| Compound | Case | Theory | Remark | Result |
|---|---|---|---|---|
| pair of neutral N and Na atoms in vacuum | pair energy minus the sum of the isolated-atom energies, lowest state found | scalar-relativistic Hartree-Fock | not checked against measurements | interaction energy (0.07 Å apart) 10042.4 eV; interaction energy (0.1 Å apart) 5975.4 eV; interaction energy (0.125 Å apart) 4191.9 eV; interaction energy (0.15 Å apart) 3084.8 eV; interaction energy (0.2 Å apart) 1862.9 eV; interaction energy (0.25 Å apart) 1233.1 eV |
| pair of neutral He and Nb atoms in vacuum | pair energy minus the sum of the isolated-atom energies, lowest state found | scalar-relativistic PBE0 | not checked against measurements | interaction energy (0.07 Å apart) 9746.3 eV; interaction energy (0.1 Å apart) 5695.5 eV; interaction energy (0.125 Å apart) 3945.8 eV; interaction energy (0.15 Å apart) 2859.1 eV; interaction energy (0.2 Å apart) 1661.6 eV; interaction energy (0.25 Å apart) 1073.9 eV |
| pair of neutral Si and Br atoms in vacuum | pair energy minus the sum of the isolated-atom energies, lowest state found | scalar-relativistic MP2 | not checked against measurements | interaction energy (1.8 Å apart) -1.363 eV; interaction energy (2 Å apart) -3.294 eV |
| an isolated pair of neutral F and V atoms | lowest electronic state found, relative to the separate atoms | scalar-relativistic MP2 | not checked against measurements; less sure, as one determinant describes the pair poorly | interaction energy (0.2 Å apart) 4286.7 eV |
| an isolated pair of neutral N and Zr atoms | lowest electronic state found, relative to the separate atoms | scalar-relativistic Hartree-Fock | not checked against measurements | interaction energy (0.15 Å apart) 9288.6 eV; interaction energy (0.2 Å apart) 5442.3 eV; interaction energy (0.25 Å apart) 3508.0 eV; interaction energy (0.3 Å apart) 2320.5 eV; interaction energy (0.35 Å apart) 1582.9 eV; interaction energy (0.4 Å apart) 1114.4 eV |
| pair of neutral H and As atoms in vacuum | pair energy minus the sum of the isolated-atom energies, lowest state found | scalar-relativistic LDA | not checked against measurements | interaction energy (0.25 Å apart) 430.7 eV; interaction energy (0.3 Å apart) 280.8 eV; interaction energy (0.35 Å apart) 192.6 eV; interaction energy (0.4 Å apart) 137.9 eV; interaction energy (0.45 Å apart) 101.9 eV; interaction energy (0.5 Å apart) 76.97 eV |
| pair of neutral Li and Be atoms in vacuum | pair energy minus the sum of the isolated-atom energies, lowest state found | scalar-relativistic r²SCAN | not checked against measurements | interaction energy (0.05 Å apart) 2667.1 eV; interaction energy (0.07 Å apart) 1733.7 eV; interaction energy (0.1 Å apart) 1069.5 eV; interaction energy (0.125 Å apart) 778.5 eV; interaction energy (0.15 Å apart) 595.2 eV; interaction energy (0.2 Å apart) 381.0 eV |
| pair of neutral Kr and Hg atoms in vacuum | pair energy minus the sum of the isolated-atom energies, lowest state found | scalar-relativistic MP2 | not checked against measurements | interaction energy (0.5 Å apart) 3408.3 eV; interaction energy (0.6 Å apart) 1831.9 eV; interaction energy (0.7 Å apart) 1069.4 eV; interaction energy (0.8 Å apart) 651.5 eV; interaction energy (0.9 Å apart) 402.8 eV; interaction energy (1 Å apart) 252.8 eV |
| pair of neutral Ni and Y atoms in vacuum | pair energy minus the sum of the isolated-atom energies, lowest state found | scalar-relativistic CCSD(T) | not checked against measurements | interaction energy (0.8 Å apart) 299.1 eV; interaction energy (0.9 Å apart) 172.9 eV; interaction energy (1.3 Å apart) 21.50 eV; interaction energy (1.4 Å apart) 11.78 eV; interaction energy (1.5 Å apart) 5.813 eV; interaction energy (1.6 Å apart) 2.198 eV |
| pair of neutral Ag and La atoms in vacuum | pair energy minus the sum of the isolated-atom energies, lowest state found | scalar-relativistic Hartree-Fock | not checked against measurements | interaction energy (0.8 Å apart) 723.4 eV; interaction energy (0.9 Å apart) 453.0 eV; interaction energy (1 Å apart) 282.8 eV; interaction energy (1.1 Å apart) 177.9 eV; interaction energy (1.2 Å apart) 114.1 eV; interaction energy (1.3 Å apart) 74.69 eV |
| pair of neutral Ar and Zn atoms in vacuum | pair energy minus the sum of the isolated-atom energies, lowest state found | scalar-relativistic r²SCAN | not checked against measurements | interaction energy (3 Å apart) 0.128 eV; interaction energy (3.25 Å apart) 0.056 eV; interaction energy (3.5 Å apart) 0.022 eV |
| pair of neutral Ar and Ga atoms in vacuum | pair energy minus the sum of the isolated-atom energies, lowest state found | scalar-relativistic PBE0 | not checked against measurements | interaction energy (3 Å apart) 0.052 eV; interaction energy (3.25 Å apart) 0.008 eV |